According to PET-MAD-S 1.6 (machine-learned potential), Zn3Se2Te (space group F222) has a shear modulus (Hill average) of 28.29 GPa, a Young's modulus (Hill average) of 72.47 GPa, an elastic constant C11 of 99.31 GPa, an elastic constant C12 of 23.27 GPa, an elastic constant C13 of 42.93 GPa and an elastic constant C33 of 78.76 GPa.

At the PBEsol level, In-site Hg (Hg_In) (site 1 of 2) in Pd12CuIn3 (space group P4/mmm) (sublattice concentration 1/6) shows a density of states within about 0.4 eV of the Fermi level of 0.834 states/eV per atom.

According to LDA, an atomically thin sheet of TiMoSe4 (space group Cm) (1 monolayer) has a density of states within about 0.2 eV of the Fermi level of 0.568 states/eV per atom.

According to MACE-MPA-0 (machine-learned potential), Zr2TiGeO8 (space group Cmmm) has a volume of 11.8 Å³/atom.

At the LDA level, Mg15ReP8N24 (space group P1) (remark: doubtful) shows a calculated widest gap near the Fermi level of 1.179 eV.

At the vdW-DF-C09 level, Ir2CoPt (space group P4mm) (remark: doubtful) shows a magnetic moment of 0.32 μB/atom.

According to vdW-DF-cx, B substituting for C in KC2N2I (space group C2/m) (1 in 8) has a net spin moment of the cell of 1 μB and a largest spin moment on one atom of 0.372 μB.

According to HSE06+D3, an atomically thin sheet of VNICl3 (space group P-1) (thickness of 2 layers) has a cleavage energy of 0.13 J/m2.

According to AK13, Zn-site Ta (Ta_Zn) in chalcopyrite zinc tin antimonide (sublattice concentration 1/8) has a largest spin moment on one atom of 1.660 μB.

At the HSE06 level, the (11-20) surface of PbS (space group P63/mmc) (8.1 Å film) shows a calculated smallest direct gap of 1.694 eV. Experiment gives bulk PbS (rocksalt, Fm-3m) a smallest direct gap of 0.41 eV (300 K, direct).

According to N12, TaPt3 (space group Pmmn) has a density of states within about 0.4 eV of the Fermi level of 0.537 states/eV per atom.

At the MVS level, a neutral O interstitial (O_i) in ordered Hf2Se0.5S0.5 (space group P-6m2) (supercell of 24 atoms) shows a density of states within about 0.4 eV of the Fermi level of 0.393 states/eV per atom.